First-principles data

Formula	Symmetry	Functional	Result
In2ZnSiN4	I-42m	HSE06, with r2SCAN's spin-orbit correction	calculated absorber energy bandgap (E_g) in the photodiode 2.11 eV
TiHfN(1 3 0)	Cmmm	r²SCAN	electron work function 3.97 eV